When Y$_2$NiGaGe$_5$ (Amm2) is calculated with DFT (r2SCAN), the reflectivity for light of wavelength 450 nm is 52 %, the reflectivity for light of wavelength 550 nm is 52 %, the reflectivity for light of wavelength 633 nm is 54 % and the reflectivity for light of wavelength 650 nm is 55 %.
We ran DFT (r2SCAN) on Ir$_4$Zn (I4/m) and found that its reflectivity for light of wavelength 450 nm is 72 %, its reflectivity for light of wavelength 550 nm is 70 %, its reflectivity for light of wavelength 633 nm is 70 % and its reflectivity for light of wavelength 650 nm is 70 %.
We ran DFT (r2SCAN) on MgFe$_2$Rh$_4$Al (P4/mmm) and found that its reflectivity for light of wavelength 450 nm is 60 %, its reflectivity for light of wavelength 550 nm is 58 %, its reflectivity for light of wavelength 633 nm is 58 % and its reflectivity for light of wavelength 650 nm is 58 %.
When Ir2SnP (P21/c) is calculated with DFT (r2SCAN), the reflectivity for light of wavelength 450 nm is 51 %, the reflectivity for light of wavelength 550 nm is 53 %, the reflectivity for light of wavelength 633 nm is 52 % and the reflectivity for light of wavelength 650 nm is 52 %.
We ran DFT (r2SCAN) on SrCaRu$_2$Si$_2$ (P4mm) and found that its reflectivity for light of wavelength 450 nm is 37 %, its reflectivity for light of wavelength 550 nm is 42 %, its reflectivity for light of wavelength 633 nm is 36 % and its reflectivity for light of wavelength 650 nm is 37 %.
We ran DFT (r2SCAN) on ScMoB$_4$ (P6/mmm) and found that its reflectivity for light of wavelength 450 nm is 55 %, its reflectivity for light of wavelength 550 nm is 54 %, its reflectivity for light of wavelength 633 nm is 55 % and its reflectivity for light of wavelength 650 nm is 56 %.
When TaV$_2$Mo$_2$ (R$\bar{3}$m) is calculated with DFT (r2SCAN), the reflectivity for light of wavelength 450 nm is 56 %, the reflectivity for light of wavelength 550 nm is 60 %, the reflectivity for light of wavelength 633 nm is 61 % and the reflectivity for light of wavelength 650 nm is 61 %.
When Nb6BiSb (Pm-3) is calculated with DFT (r2SCAN), the reflectivity for light of wavelength 450 nm is 55 %, the reflectivity for light of wavelength 550 nm is 59 %, the reflectivity for light of wavelength 633 nm is 56 % and the reflectivity for light of wavelength 650 nm is 56 %.